Simulation summary

- CH3CH2OH* → CH2CH2OH* + H* step on the (0001) facet of Ru precovered with 1.3 hfac per nm², 1.59 nm² cell, hfac: hexafluoroacetylacetonate: harmonic transition-state theory on optB88-vdW//rev-vdW-DF2 (remark: the same calculation in rev-vdW-DF2 missed its lab check on clean surfaces' barriers; any barrier to entering the layer is left out) log10 of the probability of reaction per impinging gas molecule at 300 °C, provided the layer does not block it 0.0